When the B19 PdTi (110) surface (Pmma, orthorhombic) (9.6 Å slab) is calculated with PBE, the surface energy is 1.8 J/m2.
We ran RPBE on the zinc-blende aluminum nitride (110) surface (10.8 Å slab) and found that its surface energy is 2.3 J/m2.
When the orthorhombic tantalum pentoxide (010) surface (Cmmm, orthorhombic) (13.1 Å slab) is calculated with PBE, the surface energy is 0.6 J/m2.
When the rhombohedral AlAg (0001) surface (R3̄m, rhombohedral) (9.0 Å slab) is calculated with MACE-MPA-0 (machine-learned potential), the surface energy is 0.7 J/m2.
We ran PBE on the R-niobium pentoxide (100) surface (C2/m, monoclinic) (12.9 Å slab) and found that its surface energy is 0.6 J/m2.
We ran PBE on the monoclinic GaIn₂Sc₃N₆ (100) surface (C2/m, monoclinic) (9.7 Å slab) and found that its surface energy is 1.6 J/m2.
When the (11-20) surface of NaSbTe2 (R-3m) (4.4 Å film) is calculated with PET-OMat-S+D3(BJ) (machine-learned potential), the surface energy is 0.4 J/m2.
We ran WC on the hexagonal zinc telluride (112̄0) surface (P6₃mc, hexagonal) (4.4 Å slab) (remark: doubtful: it includes the strain energy of another functional's geometry) and found that its surface energy is 0.3 J/m2. In experiments on ZnTe (F-43m), the surface energy is 0.56 J/m² ((110) face, fracture energy, fracture experiments).
When the rhombohedral ZnMgO₂ (112̄0) surface (R3̄m, rhombohedral) (7.6 Å slab) is calculated with rigid-ion Morse (force field), the surface energy is 2.0 J/m2.
We ran SevenNet-0 (machine-learned potential) on the tetragonal AlNiRuTa (110) surface (P4mm, tetragonal) (4.3 Å slab) and found that its surface energy is 1.7 J/m2.
When the monoclinic NiFe₄ (100) surface (C2/m, monoclinic) (5.7 Å slab) is calculated with PET-OMat-S (machine-learned potential), the surface energy is 2.8 J/m2.
We ran PET-MAD-S 1.6 (machine-learned potential) on the rock-salt tin selenide (001) surface (Fm3̄m, cubic) (17.8 Å slab) and found that its surface energy is 0.1 J/m2.
We ran r2SCAN on the monoclinic CdPb₃Te₄ (100) surface (C2/m, monoclinic) (21.9 Å slab) (remark: doubtful: it includes the strain energy of another functional's geometry) and found that its surface energy is 0.4 J/m2.
We ran PBEsol on the tetragonal Na₄H₃F (110) surface (P4/mmm, tetragonal) (7.1 Å slab) and found that its surface energy is 0.2 J/m2.
We ran PBEsol on the (11-20) surface of Cs4CdAsP (R3m) (6.2 Å film) and found that its surface energy is 0.2 J/m2.
We ran MACE-MPA-0 (machine-learned potential) on the hexagonal CoMnGe (112̄0) surface (P6₃/mmc, hexagonal) (6.0 Å slab) and found that its surface energy is 1.5 J/m2.
When the α-cristobalite silica (001) surface (10.6 Å slab) is calculated with LDA (remark: doubtful: it includes the strain energy of another functional's geometry), the surface energy is 2.1 J/m2. Experiment gives SiO2 (phase not stated) a mean surface energy of 0.287 J/m² (surface free energy in vacuo).
We ran MS2 on the (110) surface of W5Mo2 (C2/m) (8.6 Å film) (remark: doubtful: it includes the strain energy of another functional's geometry) and found that its surface energy is 3.9 J/m2.
We ran PW91 on the orthorhombic NaO₄Cl (001) surface (Cmcm, orthorhombic) (14.2 Å slab) (remark: doubtful: it includes the strain energy of another functional's geometry) and found that its surface energy is 0.2 J/m2.
When the tetragonal NiCoFe (100) surface (I4mm, tetragonal) (6.1 Å slab) is calculated with revPBE (remark: doubtful: it includes the strain energy of another functional's geometry), the surface energy is 2.5 J/m2.
When the orthorhombic NbTiO₄ (100) surface (Cmmm, orthorhombic) (6.6 Å slab) is calculated with PET-OMat-S (machine-learned potential), the surface energy is 0.5 J/m2.
We ran WC on the tetragonal CrMo₂ (110) surface (I4/mmm, tetragonal) (6.5 Å slab) (remark: doubtful: it includes the strain energy of another functional's geometry) and found that its surface energy is 3.1 J/m2.
When the orthorhombic Ge₂N₂O (010) surface (Cmc2₁, orthorhombic) (11.6 Å slab) is calculated with PBE (remark: doubtful: it includes the strain energy of another functional's geometry), the surface energy is 1.4 J/m2.
When the orthorhombic PtIrGe₂ (100) surface (Pmn2₁, orthorhombic) (7.3 Å slab) is calculated with MACE-MPA-0 (machine-learned potential), the surface energy is 1.3 J/m2.
We ran MACE-MPA-0 (machine-learned potential) on the (010) surface of TaW (Cmmm) (18.5 Å film) and found that its surface energy is 2.8 J/m2.
We ran PBEsol on the (111) surface of fluorite-type Al2Cu (Fm-3m) (9.9 Å film) and found that its surface energy is 1.4 J/m2.
We ran MACE-MPA-0 (machine-learned potential) on the (010) surface of HfTiSe4 (Pc) (6.5 Å film) (remark: doubtful) and found that its surface energy is 0.1 J/m2.
We ran PET-OMAD-S (machine-learned potential) on the wolframite-type zinc tungstate (001) surface (10.0 Å slab) and found that its surface energy is 1.0 J/m2.
When the (010) surface of β-TaNO (P21/c) (7.6 Å film) is calculated with PBE, the surface energy is 2.9 J/m2.
When the trigonal AlGa₂SbAs₂ (112̄0) surface (P3m1, trigonal) (4.1 Å slab) is calculated with r2SCAN (remark: doubtful: it includes the strain energy of another functional's geometry), the surface energy is 0.5 J/m2.
When the cubic Al₂Pd (311) surface (Fm3̄m, cubic) (8.9 Å slab) is calculated with PBEsol, the surface energy is 1.7 J/m2.
When the monoclinic NbZr (001) surface (P2₁/m, monoclinic) (11.3 Å slab) is calculated with SevenNet-l3i5 (machine-learned potential), the surface energy is 1.5 J/m2.